Computed values

* RuCu5 (space group C2/m), neutral C interstitial, 30-atom cell: hybrid DFT (HSE06) density of states within about 0.4 eV of the Fermi level 0.290 states/eV per atom
* Au4SrBa (space group Immm, no. 71): PET-OMat-S (machine-learned potential) volume 28 Å³/atom
* Nb2TaK3O9 (space group Pm, no. 6), sulfur substitutional on oxygen (site 3 of 9), 1 out of 18: hybrid DFT (HSE06) calculated widest gap near the Fermi level 2.274 eV, calculated gap between filled and empty levels 2.274 eV
* CaMg14Zr (space group P4/mmm), neutral Ca-on-Mg antisite (site 4 of 5), 32-atom cell, from the pure elements: DFT-PBEsol formation energy 0.3 eV